DFT results

a Si dangling bond (backed by two O and one Si) with added Cl near the interface of SiO2 on Si(111), 1.4 Å into the amorphous SiO2 from interface 1 by HISS (remark: one site in one model; shallow levels aren't counted; a lower structure may be missing) -> charge state stable for all Fermi levels in the Si band gap 0.00 e
a Si dangling bond (backed by two Si and one O) with added NH2 near the interface of HfO2/SiO2 on Si(001), 0.5 Å into the Si from interface 4, the lower (001) face of Si against SiO2 by r2SCAN (remark: one site in one model; shallow levels aren't counted; a lower structure may be missing; its depth differs with its charge) -> charge state stable for all Fermi levels in the Si band gap 0.00 e
O_i in the interfacial region of Si₂N₂O on Si(001), depth of 2.6 Å in amorphous Si₂N₂O from interface 2, 3 Si neighbor(s) in charge state 0, 3 Si neighbor(s) in charge state -2 by r2SCAN (remark: one site in one model; shallow levels aren't counted) -> charge state stable for all Fermi levels in the Si band gap 0.00 e
complex of hydrogen with silicon-site boron close to where HfO₂ meets (001)-oriented Si, in the silicon, 8.6 Å away from interface 1 with HfO₂, top (001) face by TASK (remark: one site in one model; shallow levels aren't counted) -> charge state stable for all Fermi levels in the Si band gap 0.00 e
a Si dangling bond (backed by two Si and one O) with added Cl near the interface of Al2O3 on Si(001), 0.6 Å into the Si from interface 1, the upper (001) face of Si against Al2O3 by HISS (remark: one site in one model; shallow levels aren't counted; a lower structure may be missing) -> charge state stable for all Fermi levels in the Si band gap 0.00 e
a regular Si-Si bond with added S near the interface of Si4O5N2 on Si(001), 1.0 Å into the Si from interface 1 by HISS (remark: one site in one model; shallow levels aren't counted) -> charge state stable for all Fermi levels in the Si band gap 0.00 e